a free-standing (011) film of 8 cation layers cut from polar orthorhombic (Pca21) Hf0.5Zr0.5O2, polar axis c, Hf and Zr in alternate planes, with 1 × (F⁻ added on the positive face and O replaced by F on the negative face) per 37 Å² cell
functional: PBEsol on r2SCAN+rVV10 geometries
remark: not checked against measurements; rough, as the bare film leaves this phase
formation energy per surface charge pair from the bare film and HF, with H$_2$O as byproduct (negative values are favorable): -1.792 eV

free-standing (100) slab of tetragonal (P42/nmc) HfO$_2$ with 8 cation layers, orientation given for a 3.6 × 3.6 × 5.2 Å bulk cell, top and bottom each with 1 × (O exchanged for 2 Cl) per 37 Å²
functional: r2SCAN on r2SCAN+rVV10 geometries
remark: not checked against measurements; it may have no barrier to the lower form; rough, as the bare film leaves this phase; only metastable
surface reaction energy for HCl on the bare film, per O swapped for 2 Cl with H$_2$O eliminated (negative if downhill): -1.792 eV

free-standing (001) slab of polar orthorhombic (Pca21) ZrO$_2$ with 8 cation layers, polar direction [001], H$_2$O taken up on top and bottom (2 each per 27 Å² cell), faces identified by the polarization of the freshly cut slab
functional: r2SCAN+rVV10
remark: this method missed its lab check; the film left that phase as it relaxed, and what it became depends on the search; rough, as the bare film leaves this phase
mean H$_2$O uptake energy per molecule, relative to the adsorbate-free film (negative if downhill): -1.588 eV